{"compound": "clean (111) facet of Cu", "system": "reaction C6H13S* + H2 → HexSH + H* at a full inhibitor layer of hexanethiol (bound by HexSH → C6H13S* + ½ H2; 6.1 per nm²), 1.48 nm² cell, gas at 10 Pa", "method": "transition-state theory on optB88-vdW//r2SCAN+rVV10", "remark": "r2SCAN+rVV10 missed its lab check on layers' densities and losses; a higher saddle may lie on the way", "log10 of the site-normalized net reaction rate in s⁻¹ at 150 °C, with competing channels neglected": -14.5, "log10 of the site-normalized net reaction rate in s⁻¹ at 250 °C, with competing channels neglected": -10.0, "log10 of the site-normalized net reaction rate in s⁻¹ at 350 °C, with competing channels neglected": -7.2, "log10 of the site-normalized net reaction rate in s⁻¹ at 450 °C, with competing channels neglected": -5.5}
{"compound": "bare W(110)", "system": "reaction Mo(CO)6 → Mo(CO)5* + CO* at a full inhibitor layer of benzenethiol (bound by PhSH → C6H5* + S* + ½ H2; 2.0 per nm²), 1.48 nm² cell, gas at 10 Pa", "method": "transition-state theory on rev-vdW-DF2//r2SCAN+rVV10", "remark": "not checked against measurements; with estimated vibrations", "log10 of the site-normalized net reaction rate in s⁻¹ at 150 °C, with competing channels neglected": -10.9, "log10 of the site-normalized net reaction rate in s⁻¹ at 250 °C, with competing channels neglected": -9.3, "log10 of the site-normalized net reaction rate in s⁻¹ at 350 °C, with competing channels neglected": -8.2}
{"compound": "amorphous Al₂O₃ with 7.2 OH/nm²", "system": "reaction O-H* + Hf(OiPr)4 → O-Hf(OiPr)3* + iPrOH (Hf(OiPr)4 = tetraisopropoxohafnium), 2.22 nm² cell, gas at 10 Pa", "method": "transition-state theory on rev-vdW-DF2//r2SCAN+rVV10", "remark": "this method missed its lab check on sticking probabilities; a higher saddle may lie on the way; an upper limit; includes a surface proton's move; no saddle was found; one patch of a glass that a learned potential made; the slab has a lower form", "log10 of the site-normalized net reaction rate in s⁻¹ at 150 °C, with competing channels neglected": 4.1, "log10 of the site-normalized net reaction rate in s⁻¹ at 250 °C, with competing channels neglected": 4.1, "log10 of the site-normalized net reaction rate in s⁻¹ at 350 °C, with competing channels neglected": 4.0, "log10 of the site-normalized net reaction rate in s⁻¹ at 450 °C, with competing channels neglected": 4.0}
{"compound": "amorphous SiO₂ with 4.1 OH/nm²", "system": "reaction [C4H9O3P]H* + HfI4 → [C4H9O3P]HfI3* + HI at a full inhibitor layer of butylphosphonic acid (bound by BuPO3H2 + OH* → PC4H10O3* + H2O; 3.4 per nm²), less one molecule per cell,, 1.45 nm² cell, gas at 10 Pa", "method": "transition-state theory on rev-vdW-DF2//r2SCAN+rVV10", "remark": "not checked against measurements; a chelated product may be lower; from a constrained structure, not a true saddle; one patch of a glass that a learned potential made; the products lie above the transition state; the slab has a lower form; with estimated vibrations", "log10 of the site-normalized net reaction rate in s⁻¹ at 150 °C, with competing channels neglected": 4.0, "log10 of the site-normalized net reaction rate in s⁻¹ at 250 °C, with competing channels neglected": 3.9, "log10 of the site-normalized net reaction rate in s⁻¹ at 350 °C, with competing channels neglected": 3.9}